orthorhombic InAsO3 (Pnma) was studied in DFT (r2SCAN), where its heat of formation equals -1.51 eV/atom.

hexagonal Er5Ge3N (P63/mcm) was studied in r²SCAN+rVV10 (remark: 4f moments left out), where its magnetic moment per atom equals 0.00 Bohr magnetons per atom.

Ba2IrO5 (Pnma) (temperature: 300) was studied in r²SCAN+rVV10, where its four-phonon contribution to the total scattering rate of heat-carrying phonons at 300 K (BTE, r2SCAN) equals 9.4 % and its κ-weighted median phonon MFP (r2SCAN, BTE, 300 K) equals 18.9 nm.

Within r²SCAN+U, Zn2V4O9 (C2/c) is found to have an incompressibility of 99 GPa.

orthorhombic YMnB4 (Pbam) was studied in DFT (r2SCAN), where its magnetic moment per atom equals 0.00 Bohr magnetons per atom.

Within DFT (r2SCAN), triclinic InSiS3 (P1) is found to have a shear modulus G of 14 GPa and a modulus of elasticity of 35 GPa.

Within derived from G0W0 from HSE06, monoclinic palladium pyrophosphate (Pd2P2O7) (C2/c) is found to have a G0W0 correction to the HSE06 band gap of 1.42 eV.

Within hybrid DFT (HSE06), orthorhombic MgFeCrO4 (Imma) is found to have a magnetic moment per atom of 0.29 Bohr magnetons per atom.